Calculations on the La-Pd-Au compound LaPdAu4 (space group #187) with r2SCAN meta-GGA yield a states at the Fermi level per eV per atom of its element (La 5d) of 0.84, a states at the Fermi level per eV per atom of its element (La 4f) of 0.079, a states at the Fermi level per eV per atom of its element (Pd 4d) of 0.20 and a states at the Fermi level per eV per atom of its element (Au 5d) of 0.11.

Calculations on Sn6TeSe2S3 (space group C2/m) with r2SCAN+rVV10 yield a states at the Fermi level per eV per atom of its element (Sn 5s) of 0.011, a states at the Fermi level per eV per atom of its element (Sn 5p) of 0.029, a states at the Fermi level per eV per atom of its element (Te 5s) of 0.005, a states at the Fermi level per eV per atom of its element (Te 5p) of 0.029, a states at the Fermi level per eV per atom of its element (Se 4p) of 0.014 and a states at the Fermi level per eV per atom of its element (S 3p) of 0.017.

With r2SCAN meta-GGA, we obtain for the Er-Pt-Zn compound ErPtZn (space group #62) a states at the Fermi level per eV per atom of its element (Er 5d) of 0.62, a states at the Fermi level per eV per atom of its element (Pt 5d) of 0.14 and a states at the Fermi level per eV per atom of its element (Zn 3d) of 0.007.

Calculations on YNiSn (space group Pnma) with r2SCAN meta-GGA yield a states at the Fermi level per eV per atom of its element (Y 4d) of 0.55, a states at the Fermi level per eV per atom of its element (Ni 3d) of 0.51, a states at the Fermi level per eV per atom of its element (Sn 5s) of 0.020 and a states at the Fermi level per eV per atom of its element (Sn 5p) of 0.38.